- Cu8Ge2As (Immm): DFT (r2SCAN) reflection dip wavelength λ_dip 590 nm, reflectivity at the bottom of the spectral dip 39 %